First-principles data

* amorphous-phase InGaZnO₄, H atom (of a hydroxyl; nearest O at 0.965 and 2.32 Å; its O has Zn at 1.97 Å (which has 4 O), Zn at 2.05 Å (5 O)) at interstitial H (charge -1; as a hydroxyl; nearest metals Zn at 2.3 Å, Zn at 2.5 Å, Ga at 2.6 Å, Zn at 2.6 Å and Ga at 2.7 Å): LAK on r²SCAN geometries (remark: such values missed their lab check, which had only other elements; a learned potential made the glass; metals trap two of the electrons, and in HSE06 such forms are almost never as stable as charge +1) electric quadrupole coupling constant C_Q of the ²H nucleus 0.301 MHz, η (EFG) 0.06